Calculated properties

When gaseous Zr(OEt)3 (name: triethoxozirconium) is calculated with ωB97M-V without VV10//ωB97X-D3(BJ), the dipole moment is 0.40 D. We ran transition-state theory on rev-vdW-DF2//r²SCAN+rVV10 on 1,2-ethanedithiol adsorbed on a-Si3N4 with an areal density of 4.3 per nm² for NH2 and 4.3 per nm² for NH (1.16 nm² surface unit cell) (remark: not checked against measurements; one patch of a glass that a learned potential made; the slab has a lower form) and found that its Arrhenius activation energy of molecular desorption (250 °C) is 0.63 eV, its log10 of the rate constant of molecular desorption in s⁻¹ (150 °C) is 9.0, its log10 of the rate constant of molecular desorption in s⁻¹ (250 °C) is 10.4, its log10 of the rate constant of molecular desorption in s⁻¹ (350 °C) is 11.4 and its log10 of the rate constant of molecular desorption in s⁻¹ (450 °C) is 12.1. When the Li-vacancy pair (Li_Zn–V_O) in InGaZnO4 (P2/m) (Ga and Zn ordered in rows, charge 0, spin 1/2, on the O site with 3 In and 1 Zn at a mean 2.12 Å, about Cs symmetry, nucleus: In with 5 O at 2.13 to 2.21 Å, 3.38 Å from the atom with the most spin, mean of 2 alike) is calculated with r²SCAN on HSE06 geometries (remark: this charge is never the stable one), the quadrupole coupling eQVzz/h of ¹¹⁵In is 208 MHz and the net spin on the atom (in its Voronoi cell) is 0.134 electrons. We ran harmonic transition-state theory on RPBE//rev-vdW-DF2 on the surface step AlH2(N(CH3)3)* → AlH(N(CH3)3)* + H* on the Ru(0001) surface and found that its log10 of the forward rate constant in s⁻¹ (200 °C) is 12.7, its log10 of the forward rate constant in s⁻¹ (300 °C) is 12.9, its log10 of the forward rate constant in s⁻¹ (400 °C) is 13.0 and its log10 of the backward rate constant in s⁻¹ (300 °C, per site at unit coverages) is 12.3. When D022 TaPd3 (structure optimized with r2SCAN) is calculated with r²SCAN + Boltzmann transport with a constant mean free path (remark: this method missed its lab check), the apparent carrier density from the size of the mean Hall coefficient at 295 K is 3.12 ×10²² cm⁻³ and the Hall mobility at 295 K per nm of mean free path is 1.34 cm²/(V s). When a free-standing (100) film of 5 cation layers cut from non-polar orthorhombic (Pbcn) Hf0.5Zr0.5O2 (indexed on a 4.9 × 5.7 × 5.2 Å cell, Hf and Zr in alternate planes, bare) is calculated with one-shot HSE06 on r²SCAN+rVV10 orbitals and geometries (remark: not checked against measurements; the k-mesh can miss a band edge), the ionisation energy (mean of both faces) is 8.34 eV, the electron affinity (mean of both faces) is 2.71 eV and the calculated band gap (counting any surface states) is 5.63 eV. We ran r²SCAN on brittle cleavage parallel to the (101) crystallographic plane of NiSi (Pnma) (MnP-type, b < a < c, cleaved between atomic layers 0.71 Å apart, both faces Si-terminated) and found that its rigid separation energy (at a rigid opening of 1.4 Å) is 3.349 J/m², its rigid separation energy (at a rigid opening of 1.9 Å) is 3.789 J/m², its rigid separation energy (at a rigid opening of 2.6 Å) is 3.996 J/m², its rigid separation energy (at a rigid opening of 3.6 Å) is 4.103 J/m² and its rigid separation energy (rigidly separated, far apart) is 4.154 J/m². When H at an interstitial site in zinc-blende AlAs (F-43m) (charge -1, atom: Al with 1 H at 1.86 Å and 4 As at 2.44 to 2.70 Å, 1.9 Å from the defect) is calculated with PBEsol ΔSCF on r²SCAN geometries (remark: such values missed their lab check, which had only other elements), the core-level Al 2p binding-energy shift (relative to the perfect crystal) is -0.43 eV. When originally adsorbate-free Ge(100) with buckled dimer rows in p(2×2) order, with 3.1 HCl nm⁻² added by adsorption (surface unit cell of 1.28 nm²) is calculated with rev-vdW-DF2//r²SCAN+rVV10 (remark: r2SCAN+rVV10 missed its lab check on level shifts), the shift of the vacuum level from the unmodified surface (against the potential deep in the slab) is 0.92 eV. We ran transition-state theory on rev-vdW-DF2//r²SCAN+rVV10 on the reaction O-H* + Ru(EtCp)2 → O-Ru(EtCp)* + EtCpH (Ru(EtCp)2 = bis(ethylcyclopentadienyl)ruthenium) on amorphous Ta2O5 with 4.7 OH/nm² (at a gas pressure of 10 Pa, in a 1.27 nm² simulation cell) (remark: this method missed its lab check on sticking probabilities; one patch of a glass that a learned potential made; the slab has a lower form) and found that its log10 of the net rate per site in s⁻¹, ignoring competing reactions (150 °C) is -6.9, its log10 of the net rate per site in s⁻¹, ignoring competing reactions (250 °C) is -5.7, its log10 of the net rate per site in s⁻¹, ignoring competing reactions (350 °C) is -5.1 and its log10 of the net rate per site in s⁻¹, ignoring competing reactions (450 °C) is -4.7. When an O atom (bonded to 2 In and 2 Zn at 1.99 to 2.30 Å) in amorphous indium-zinc oxide (1:3 In:Zn) (pristine, quenched model 4) is calculated with r²SCAN (remark: such values missed their lab check; a learned potential made the glass), the quadrupole coupling C_Q of ¹⁷O is 1.89 MHz and the field-gradient asymmetry η is 0.41. We ran transition-state theory on r²SCAN+rVV10 on the reaction [C2H3O2]* + Hf(NEtMe)4 → NEtMe* + [C2H3O2]Hf(NEtMe)3* (Hf(NEtMe)4 = tetrakis(ethylmethylamido)hafnium) at a full inhibitor layer of acetic acid (bound by AcOH → C2H3O2* + ½ H2; 7.4 per nm²) on bare W(110) surface (at a gas pressure of 10 Pa, in a 1.48 nm² simulation cell) (remark: not checked against measurements; a surface atom is drawn up, over an unknown barrier; from a constrained structure, not a true saddle; the final products' energy is unknown; with estimated vibrations) and found that its log10 of the net rate per site in s⁻¹, ignoring competing reactions (150 °C) is -95.7, its log10 of the net rate per site in s⁻¹, ignoring competing reactions (250 °C) is -78.8 and its log10 of the net rate per site in s⁻¹, ignoring competing reactions (350 °C) is -67.3. When cubic zinc-blende AlN with 4.17% of the cations substituted by Zn and 2.08% by Ta (cell and ions relaxed to zero stress, single Al45Zn2TaN48 SQS cell) is calculated with r²SCAN+rVV10, the volume per cation site is 21.08 Å³. We ran rev-vdW-DF2 on one Ru solute atom at a top-plane substitutional site of the Rh(211) stepped surface (remark: this method missed its lab check on pure metals) and found that its substitution energy (Ru taken from solid Ru, Rh returned to solid Rh) is 0.51 eV and its segregation energy (from the like site 4.5 Å deep, negative if this site is favored) is 0.47 eV. We ran r²SCAN-D4/SMD//B3LYP-D4 with 12 explicit outer waters on the aqueous equilibrium [Ga(NH3)3(H2O)3]³⁺ ⇌ [Ga(NH3)3(OH)(H2O)2]²⁺ + H⁺ (remark: the same calculation in ωB97M-V/SMD missed its lab check; the method's mean absolute error on like measurements is 2.6 log units) and found that its pKa at 25 °C is 0.5. When the gas-phase reaction HN(CH3)2 + cyclo[NHSiH2NHSiH2] → CH3N(CH3)SiH2NHSiH2NH2 (second reactant: a molecular model of a silazane ring of two Si; surface modeled: silicon nitride) is calculated with transition-state theory with Eckart tunneling on PBE0-D3(BJ)//ωB97X-D3(BJ) (remark: not checked against measurements; a structure keeps a stray imaginary mode), the log10 of the rate constant in cm³ molecule⁻¹ s⁻¹ (100 °C, high-pressure limit) is -18.5, the log10 of the rate constant in cm³ molecule⁻¹ s⁻¹ (200 °C, high-pressure limit) is -17.7, the log10 of the rate constant in cm³ molecule⁻¹ s⁻¹ (300 °C, high-pressure limit) is -17.1 and the log10 of the rate constant in cm³ molecule⁻¹ s⁻¹ (400 °C, high-pressure limit) is -16.6. When the reaction N-H* + HfCp2Cl2 → N-Hf(C5H5)2Cl* + HCl (HfCp2Cl2 = dichlorobis(cyclopentadienyl)hafnium) on AlN(0001) with 3/4 ML NH2 and 1/4 ML NH3 on the top-layer Al atoms (1.00 nm² surface unit cell) is calculated with HSE06-D3(BJ)//r²SCAN+rVV10 (remark: not checked against measurements; crowded by its periodic images; the polar slab has an unscreened field), the reaction energy (from the separated reactants to the separated products) is 1.27 eV. When the gas-phase dissociative ionization e⁻ + Ru(Me-amd)2(CO) → Ru(Me-amd)2⁺ + CO + 2 e⁻ (Me-amd: N,N'-dimethylacetamidinato) is calculated with PBE0-D3(BJ)//ωB97X-D3(BJ) (remark: not checked against measurements; a ground state's spin is unsure), the thermochemical threshold energy at 0 K is 7.89 eV. We ran scalar-relativistic ωB97M-V on an isolated pair of neutral Br and Nb atoms (lowest electronic state found, relative to the separate atoms) (remark: not checked against measurements) and found that its interaction energy (0.7 Å apart) is 688.5 eV, its interaction energy (0.8 Å apart) is 428.9 eV, its interaction energy (0.9 Å apart) is 277.1 eV, its interaction energy (1 Å apart) is 181.3 eV, its interaction energy (1.1 Å apart) is 119.5 eV and its interaction energy (1.2 Å apart) is 79.24 eV. We ran B2GP-PLYP-D3(BJ)//ωB97X-D3(BJ) on gaseous LaMe (name: methyllanthanum) and found that its electronic energy of the triplet relative to the singlet is 0.22 eV. We ran r²SCAN+rVV10 on polar orthorhombic (Pca21) HfO2 ((001) film at +2% biaxial strain, uniform polarization reversal with oxygen crossing the cation planes, through Pbcm) (remark: not checked against measurements) and found that its switching barrier is 169.7 meV per formula unit and its spontaneous polarization (half the charge switched along c) is 70.9 μC/cm². When I atom transfer from adsorbed SiBr3I to the Si-terminated (112) surface of tetragonal MoSi2, leaving SiBr3* is calculated with optB88-vdW//rev-vdW-DF2 (remark: the same calculation in rev-vdW-DF2 missed its lab check), the energy of the transition state relative to the gas-phase reactant is -0.69 eV. We ran transition-state theory with Eckart tunneling on r²SCAN-D4//ωB97X-D3(BJ) on the oxidative addition reaction Pt(CH3)2 + CH3OH → PtH(CH3O)(CH3)2 in the gas phase (remark: the same calculation in ωB97M-V missed its lab check on rates; may be far slower at low pressure) and found that its log10 of the rate constant in cm³ molecule⁻¹ s⁻¹ (100 °C, high-pressure limit) is -20.2, its log10 of the rate constant in cm³ molecule⁻¹ s⁻¹ (200 °C, high-pressure limit) is -18.9, its log10 of the rate constant in cm³ molecule⁻¹ s⁻¹ (300 °C, high-pressure limit) is -18.0 and its log10 of the rate constant in cm³ molecule⁻¹ s⁻¹ (400 °C, high-pressure limit) is -17.4. We ran r²SCAN on C interstitial at the coincidence-site-lattice interface between tetragonal WSi2(110) and N-terminated TiN(111) (areal solute density 1/0.71 nm⁻², commensurate 4:9 surface cells, θ = 0.2°, ε(TiN) = 1.2%, 0.4%) (remark: not checked against measurements; an idealized interface, with no sites tried inside the TiN) and found that its free-surface segregation energy from an interstitial site in bulk WSi2 (negative if bound) (solute on the WSi2 fracture surface) is -4.38 eV. When a Ti dopant on an Al site in CuAl (C2/m) (Al 2d site, unit cell with β = 125°) is calculated with r²SCAN, the relaxation volume (240-site supercell) is 4.5 Å³, the distance from the defect atom to the nearest Cu atom is 2.43 Å and the Bader charge of the Ti defect atom is 1.26 e. When Mg at an interstitial site in diamond cubic Si (Fd-3m) (ground-state structure at each charge state q) is calculated with HSE06 (remark: unreliable, as a carrier is only weakly bound), the isotropic principal value of the elastic dipole (positive if it expands the crystal) (charge 0) is 6.2 eV. When gaseous MoEtCl3 (name: trichloro(ethyl)molybdenum) is calculated with B2GP-PLYP-D3(BJ)//ωB97X-D3(BJ) (remark: not checked against measurements), the vertical ionization energy is 8.27 eV, the adiabatic ionization energy (the cation is rearranged) is 8.00 eV, the vertical electron affinity is 1.44 eV, the adiabatic electron affinity is 2.19 eV and the anion vertical detachment energy is 2.87 eV. We ran HSE06 on Zn at an interstitial site in α-AlF3 (R-3c) and found that its distance from the Zn atom to its nearest neighbour, F (charge +2) is 1.98 Å, its distance from the Zn atom to its nearest neighbour, F (charge +1) is 2.19 Å and its distance from the Zn atom to its nearest neighbour, F (charge 0) is 2.35 Å. When a Si atom (in C2H6Si; bonded to 2 C, and to 2 Ru of the surface) of reacted SiMe2Cl2 (split into C2H6Si (on Ru) and 2 × Cl (on Al and Ru)) on clean RuAl(110) surface (at a coverage of 1.00/nm²) is calculated with r²SCAN on r²SCAN+rVV10 geometries (remark: other products may be lower), the Bader charge of Si (ground state) is 1.83 e, the Bader charge of Si (with the core hole, counting its charge) is 0.76 e and the adsorbate's gain of Bader electrons with the core hole (which overstates the charge transfer) is 1.41. We ran DD-RSH-CAM on a N dopant on a S site in tungstenite (WS2) (P63/mmc) (remark: may be too deep; this method missed its lab check) and found that its transition level above valence band (0/-1) is 0.37 eV and its transition level below conduction band (0/-1) is 1.25 eV. When a Ga atom (in C2H6Ga; bonded to 2 C, and to P of the surface) of reacted GaMe3 (split into C2H6Ga (on P) and CH3 (on In)) on clean InP(110) surface (at a coverage of 0.68/nm²) is calculated with PBEsol ΔSCF on r²SCAN+rVV10 geometries (remark: its lab check passed, but had no case like this; its calibration, in a metal, may not carry over; other products may be lower), the core-level Ga 2p3/2 binding energy (from the vacuum level of the adsorbate-free surface, calibrated to one measured line) is 1122.22 eV. When the H2O + GeF3(SnH3) reaction yielding GeF3(OH) + SnH4 in water (1 mol dm⁻³ in pure water, undissociated forms, no explicit solvent) is calculated with DLPNO-CCSD(T)/CBS//B3LYP-D4 plus ωB97M-V/SMD solvation (remark: checked against only a few measurements), the Gibbs energy of reaction at 25 °C is 48.6 kJ/mol.